DFT results

1. calcium bismuth chromium oxide (Ca2BiCrO6) (space group P2_1/m): r2SCAN+U shifted to the HSE06 gap refractive index n along [010] at λ = 589 nm 2.36, n(589 nm) at 23° from the a axis 2.51, refractive index (589 nm, 23° from c) 2.56
2. GdMnCl6 (space group C2): r2SCAN+U+rVV10 m(Gd) 6.93 μB, m(Mn) -3.77 μB
3. rubidium manganese fluoride (Rb2MnF4) (space group I4/mmm): r2SCAN+U heat of formation -3.01 eV per atom
4. rhenium nitride (Re2N) (space group P6_3/mmc): r2SCAN mean Bader basin volume V_Bader of Re 12.9 Å³, mean Bader basin volume V_Bader of N 8.5 Å³
5. MgInGa (space group F-43m): r2SCAN DOS at EF 0.20 per eV per atom
6. YAuSe2 (space group P-421m): r2SCAN + SOC energy separation of the spin-split valence bands 11 meV, conduction-band spin splitting Δc 10 meV, spin-splitting coefficient α for conduction electrons 0.49 eV Å
7. magnesium zinc oxide (Mg3ZnO4) (space group Cm): r2SCAN shifted to the HSE06 gap refractive index (589 nm, 3° from c) 1.72, refractive index n along [010] at λ = 589 nm 1.72, RI at 589 nm (almost normal to the bc plane) 1.73
8. Rb3Li3As2 (space group R-3m): r2SCAN+rVV10 distance between the nearest lithium and arsenic atoms 2.47 Å, distance between the nearest rubidium and arsenic atoms 3.45 Å, nearest-neighbour Rb–Rb distance 3.84 Å